Computed values

formula; symmetry; case; functional; remark; surface formation energy [J m⁻²]
NaCu3Ga2Nb2O12; Pn-3; (100) surface; r2SCAN meta-GGA; -; 0.97
trigonal ordered Ge0.25Si0.75; P-3m1; (0001) facet; r2SCAN+rVV10; -; 1.32
KCN; Pmmn; (111) surface; r2SCAN meta-GGA; -; 0.19
orthorhombic barium scandium oxide (BaSc3O5); Cmcm; (110) facet; r2SCAN meta-GGA; -; 0.85
NiIn8Se7; R3m; (0001) surface, no spin; r2SCAN+rVV10; -; 0.24
orthorhombic calcium bismuth oxide (CaBi2O5); Pbca; (011) facet; r2SCAN meta-GGA; may be polar; 0.82
orthorhombic copper nickel silicide (Cu2NiSi); Cmce; (100) facet, non-spin-polarized; r2SCAN meta-GGA; -; 1.62
tetragonal zirconium silver mercury antimonide (Zr15Ag2Hg2Sb); P42/m; (101) facet; r2SCAN+rVV10; -; 2.02
NbO2Cl; P4/n; (110) surface; r2SCAN meta-GGA; -; 0.17
orthorhombic Cs2RbTeF; Imma; (100) facet; r2SCAN meta-GGA; -; 0.22
Na2ZnSe2; Ibam; (211) surface; r2SCAN+rVV10; -; 0.45
monoclinic cesium zirconium tin telluride (Cs2ZrSnTe4); P2/m; (111) facet; r2SCAN+rVV10; -; 0.25
(C3AsN3F8)3(C3AsN3IF7); P1; (10-2) surface; r2SCAN+rVV10; -; 0.11
triclinic LiSrLa3ZnSb2O12; P1; (01-1) facet; r2SCAN meta-GGA; may be polar; 1.35
monoclinic calcium rhodium arsenide (CaRh3As2); C2/m; (001) facet; r2SCAN meta-GGA; -; 1.39
rhombohedral scandium hafnium oxide (Sc15HfO24); R-3; (0001) facet; r2SCAN meta-GGA; -; 1.05
h-TiAl2; -; (010) facet; r2SCAN meta-GGA; -; 1.89
TaMo7Ge4Si12; P4/mmm; (001) surface; r2SCAN meta-GGA; -; 1.44
monoclinic vanadium silicide (V5Si16); C2; (001) facet; r2SCAN meta-GGA; -; 0.36
Tl2S3; P3m1; (10-12) surface; r2SCAN meta-GGA; may be polar; 0.18
hexagonal molybdenum nitride (Mo3N2); P63/mmc; (10-10) facet; r2SCAN meta-GGA; -; 2.73
theta-tantalum mononitride; P-6m2; (20-21) facet; r2SCAN meta-GGA; -; 3.25
tetragonal PdSiB2O6; I-42d; (110) facet; r2SCAN+rVV10; -; 0.81
orthorhombic Ga4AsPS3; Pca21; (120) facet; r2SCAN+rVV10; perhaps lowered by a distortion; 0.67
orthorhombic Hf3Ir2CuInSb2; Imm2; (051) facet; GGA-PBEsol; may be polar; 1.84
triclinic Bi8In3IrTa3SbO28; P1; (1-12) facet; r2SCAN meta-GGA; may be polar; 0.94
cubic MgAuCd intermetallic; F-43m; (331) facet; GGA-PBEsol; -; 0.79
trigonal Hf3Ta5C6N3; P-31m; (2-1-14) facet; r2SCAN meta-GGA; -; 1.52
monoclinic Cs4NaSnWO3F9; Pm; (10-1) facet; r2SCAN meta-GGA; -; 0.22
monoclinic bismuth pyrotitanate (Bi2Ti2O7); Cc; (10-1) facet; r2SCAN meta-GGA; -; 0.84
monoclinic KBa3Al5SiO12Te; P2; (011) facet; r2SCAN meta-GGA; may be polar; 1.10
orthorhombic TiTa2CO2; Amm2; (111) facet; r2SCAN meta-GGA; -; 2.01